| compound | space group | case | theory | remark | result |
|---|---|---|---|---|---|
| Li2AgSn | F-43m | Pd substituting for Ag, 1 in 8 | r²SCAN | - | electronic density of states near the Fermi level (within about 0.4 eV) 0.265 states/eV per atom |
| Mg3Hg2S2Te3 | Cm, No. 8 | - | DFT-LDA | - | calculated density 5.398 g/cm^3; ⟨dNN⟩ 2.574 Å; lattice parameter along the a axis 22.69 Å; unit-cell edge length b 4.340 Å; unit-cell edge length c 5.961 Å; lattice parameter β (conventional cell) 105.1 deg |
| PdNiGe2 | - | (100)-oriented slab, ca. 9 Å thick, in the ordered crystal's own setting | GGA-PBE | - | electronic density of states near the Fermi level (within about 0.2 eV) 0.501 states/eV per atom |
| WN | P63mc | Ti substituting for W, 25% Ti | r²SCAN | - | electronic density of states near the Fermi level (within about 0.4 eV) 0.488 states/eV per atom |
| ordered Mg0.5Zn0.5O (11-20) surface | R-3m, No. 166 | 4.5 Å thin film | r²SCAN | - | surface energy σ 2.2 J/m^2 |
| Zr3Ru3VSi2 | P-62m, No. 189 | - | MACE-MPA-0 (machine-learned potential) | - | ΔEf -0.7 eV atom⁻¹ |
| Sb2STe2 | C2/m, No. 12 | - | PBE+D3(BJ) | - | volume 28 Å³/atom |
| ceria (CeO2) | Fm-3m, No. 225 | La-for-Ce substitution (LaCe), 25% La-doped | GGA-PBEsol | doubtful | net spin magnetic moment per cell 0.100 μ_B; largest atomic spin magnetic moment 0.012 μ_B |